DFT results

[PBEsol] Ta (tantalum) in #229, Ga substituting for Ta at a ⟨100⟩ edge dislocation, Burgers vector ⟨100⟩, line along ⟨011⟩, glide plane (011), one defect per 9.3 Å of line: Ga nearest-neighbour distance at the dislocation core = 2.65 angstrom, net charge of Ga at the dislocation core from Löwdin population analysis = -0.78 e, separation between the most favourable binding site and the centre of the dislocation core = 1.3 angstrom, excess Voronoi volume of the lowest-energy site, evaluated in the undecorated dislocation core = -9.6 %